DFT results

Calculations on gallium(III) sulfide (R3̄c) (on the lattice of Sc2S3) with DFT (r2SCAN) yield a mean Ga-site bond distance (CN = 6) of 2.597 Å.
With hybrid DFT (HSE06), we obtain for InScGaN₃ (P2/m) a mean Ga-site bond distance (CN = 6) of 2.192 Å.
Calculations on Sc2GaN3 (C2/m) with DFT (PBEsol) yield a mean Ga-site bond distance (CN = 6) of 2.172 Å.
With DFT (r2SCAN), we obtain for Ga₄Se₃S₂ (C2/m) a mean Ga-site bond distance (CN = 6) of 2.626 Å.
Calculations on Ga₂Sr₂O₅ (C2/m) with DFT (r2SCAN) yield a mean Ga-site bond distance (CN = 6) of 2.116 Å.
Calculations on GaAlN2 (P2/m) with DFT (PBEsol) yield a mean Ga-site bond distance (CN = 6) of 2.089 Å.
Calculations on Ga₂Si₂O₇ (C2/m) with hybrid DFT (HSE06) yield a mean Ga-site bond distance (CN = 6) of 2.018 Å.